compound & space group & case & theory & remark & result \\
\hline
CHfNZr & R3m & neutral missing Zr atom, calculated in a cell of 28 atoms & PBEsol & - & mean outward displacement of first-shell atoms from the defect site 0.105 Å; max. displacement of host atoms 0.123 Å \\
MgO$_2$Zn & P4/mmm & (110) face, d$_{slab}$ = 6.4 Å & PBEsol & - & specific surface energy 0.86 J/m2 \\
Cd$_3$SSe$_2$ & R3 & P substituting for S (site 2 of 2), 1/4 substitution & MACE-MPA-0 (machine-learned potential) & - & substitution energy E$_{sub}$ 1.30 eV \\
GeO$_8$Si$_2$Sn & Immm & neutral missing O atom (next to 2 Si), calculated in a cell of 36 atoms & PBEsol & - & theoretical largest spacing between adjacent energy levels near the Fermi level 2.260 eV; theoretical highest occupied to lowest unoccupied eigenvalue gap 2.260 eV \\
HfS$_4$Zr & P2/m & Bi substituting for Hf, 1/4 substitution & r2SCAN+D3(BJ) & - & a-axis length 5.716 Å; b lattice parameter 3.708 Å; c 6.423 Å; average distance from the dopant site to its 6 nearest neighbors 2.755 Å; per-atom volume change ΔV/V$_0$ 1.143 % \\
CrPtTe2 & P-3m1 & (10-10) surface, 10.9 Å film & PBE & doubtful: it includes the strain energy of another functional's geometry & specific surface energy 0.15 J/m2 \\
O$_4$TiW & I$\bar{4}$m2 & (100) face, d$_{slab}$ = 5.9 Å & LDA & doubtful: it includes the strain energy of another functional's geometry & specific surface energy 1.83 J/m2 \\
rammelsbergite (nickel diarsenide) & Pnnm & (100) face, d$_{slab}$ = 11.7 Å & PBE & - & specific surface energy 1.19 J/m2 \\